Computed values

GGA-PBEsol run on Rb2AuCl in R-3m finished: energy of formation = -1.01 eV per atom
PET-MAD-S 1.6 (machine-learned potential) run on KCa2InCl6 in No. 146 finished: energy of formation = -2.30 eV per atom
HSE06 hybrid DFT run on CsKLiP in No. 160 finished: energy of formation = -0.33 eV per atom
GGA-PBEsol run on MgLaSn in No. 139 finished: energy of formation = -0.64 eV per atom
GGA-PBEsol run on ordered SrInP0.5As0.5 in No. 187 finished: energy of formation = -0.48 eV per atom
GGA-PBEsol run on Zr3Ru3Ir3Al2In in No. 44 finished: energy of formation = -0.75 eV per atom
BEEF-vdW run on ordered Rb0.5Na0.25Li0.25Br in No. 99 finished: energy of formation = -1.82 eV per atom
PET-OMat-S (machine-learned potential) run on InHgBi2As2 in No. 6 finished: energy of formation = 0.06 eV per atom
GGA-PBEsol run on Y3ZnCu2 in No. 123 finished: energy of formation = -0.27 eV per atom
HSE06 hybrid DFT run on HfNi2Si2 in No. 139 finished: energy of formation = -0.81 eV per atom
PET-OMat-S (machine-learned potential) run on γ2′-CdAu finished: energy of formation = -0.18 eV per atom [experiment: CdAu (phase not stated): formation enthalpy -9.28 kcal/mol (298.15 K)]
PET-OMat-S (machine-learned potential) run on In2Al3As3Bi2 in No. 160 finished: energy of formation = -0.11 eV per atom
PET-MAD-S 1.6 (machine-learned potential) run on VMo2NbC4 in No. 65 finished: energy of formation = -0.26 eV per atom
r2SCAN+rVV10 run on ZrNiSb in No. 186 finished: energy of formation = -0.68 eV per atom
r2SCAN meta-GGA run on In5N2PSbAs in No. 8 finished: energy of formation = -0.06 eV per atom
GGA-PBEsol run on ScGa2AlSb4 in C2/m finished: energy of formation = -0.15 eV per atom